Calculated properties

When the W-Ru-Al compound W2RuAl5 (space group P4/mmm) is calculated with revTPSS, the density of states within about 0.2 eV of the Fermi level is 0.559 states/eV per atom.